Calculated properties

Formula & Space group & Theory & Mean interatomic distance between europium and its 6 nearest neighbouring atoms [Å] & Mean interatomic distance between calcium and its 6 nearest neighbouring atoms [Å] \\
\hline
CaEuPBr & P2/m & PBEsol & 2.987 & 2.991 \\